Simulation summary

| formula | symmetry | system | experiment | functional | result |
|---|---|---|---|---|---|
| La2GeMoO8 | I-4 | Al substituting for Ge, 1 in 5 | - | RS-DDH | calculated largest Eg near the Fermi energy 2.808 eV; calculated energy gap between occupied and unoccupied states 1.268 eV; total magnetization of the cell 1 μB; maximum local spin moment 0.220 μB |
| NaBaGaF6 | P312 | neutral Cu interstitial defect, 27-atom cell | - | DFT-HSE06 | calculated largest Eg near the Fermi energy 2.400 eV; calculated energy gap between occupied and unoccupied states 2.400 eV; total magnetization of the cell 1 μB; maximum local spin moment 0.511 μB |
| YSiO | R-3m | As substitutional on Si, 1 in 14 | - | r2SCAN+SOC | calculated largest Eg near the Fermi energy 0.815 eV; calculated energy gap between occupied and unoccupied states 0.000 eV |
| MgCd3Se2Te2 | P3m1 | neutral Te vacancy (site 3 of 4), 48-atom cell | - | DFT (LDA) | calculated largest Eg near the Fermi energy 0.225 eV; calculated energy gap between occupied and unoccupied states 0.225 eV |
| GeSb2Te4 | R3m | Mg substitutional on Ge, 25% Mg | - | PBE0 | calculated largest Eg near the Fermi energy 0.867 eV; calculated energy gap between occupied and unoccupied states 0.867 eV |
| pyrochlore In2Ge2O7 | - | Y substitutional on In, 1 in 8 | undoped In2Ge2O7 (C2/m): band gap 4.43 eV | DD-r2SCANH | calculated largest Eg near the Fermi energy 4.290 eV; calculated energy gap between occupied and unoccupied states 4.290 eV |
| Y2Sc4InN7 | Imm2 | neutral vacancy on the N sublattice (site 1 of 7), 28-atom cell | - | DFT-HSE06 | calculated largest Eg near the Fermi energy 0.653 eV; calculated energy gap between occupied and unoccupied states 0.000 eV |
| Ag2CdSiS2Se2 | C2 | Te substitutional on Se, 1 in 8 | - | DFT-HSE06 | calculated largest Eg near the Fermi energy 1.540 eV; calculated energy gap between occupied and unoccupied states 1.540 eV |